Calculated properties

formula, symmetry, case, experiment, method, remark, result
HfZr₃Ti₂N₆, Cm, "+1% equibiaxial strain in (001), other strain components zero", -, RPBE, -, electronic DOS in a window of about ±0.4 eV centered on the Fermi energy 0.384 states/eV per atom
AgMo₃, P4/mmm, -, -, PET-MAD-S 1.6 (machine-learned potential), doubtful: it relaxed to a cell whose proportions differ from the given one's by over 8%, ΔEf 0.49 eV per atom
ZrMoCS, P-6m2, (0001)-plane biaxial strain: -0.5%, -, PET-MAD-S 1.6 (machine-learned potential), -, V/N 14.2 Å³ per atom
ZnAuCu, Imma, -, -, PET-MAD-S 1.6 (machine-learned potential), -, lowest zone-center optical phonon frequency (negative if imaginary) -60.84 1/cm
HfTiMo₂CN₃, P3m1, "ε_[1-100] = +1.2%, uniaxial", -, GGA-PBE, -, cell length a 2.970 Å; lattice constant c 11.33 Å; mass per unit volume 9.142 g cm⁻³; avg. NN distance rNN 2.188 Å; minimum first-shell coordination distance d_min of Ti 2.164 Å; longest Ti–X distance (X = first-shell neighbor) 2.185 Å
Zn₂STe, P3m1, -, -, HSE06@PBE, -, calculated direct band gap 1.101 eV
Y₃Ti₃Al₂C₂, P4mm, (100)-plane biaxial strain: +3%, -, GGA-PBE, -, V/N 19.6 Å³ per atom
HZO (HfZrO₄), C2/m, -, -, DFT-LDA, doubtful, calculated band gap Eg 0.00 eV
FeB-type hafnium monosilicide, Pnma, "ε_[100] = -1%, uniaxial", -, r2SCAN meta-GGA, -, electronic DOS in a window of about ±0.2 eV centered on the Fermi energy 0.207 states/eV per atom; elastic strain energy 1.088 meV atom⁻¹; stress along the uniaxial loading direction (positive for tension) -1.988 GPa
δ-Pd2Al3, P-3m1, -3% biaxial strain in the (11-20) plane, -, PET-OMat-S (machine-learned potential), -, "elastic strain energy 23.80 meV atom⁻¹; average in-plane normal stress (+ tensile, − compressive) -8.288 GPa"
EuH2, Fm-3m, -, -, PBE+SOC, -, net spin moment 2.30 μB/atom
cubic potassium hexachlororhenate, -, -, "ordered moment = 2.7 μB (for Re, neutron diffraction)", GGA-PBE, not the ground state, highest spin moment of any atom 2.341 Bohr magnetons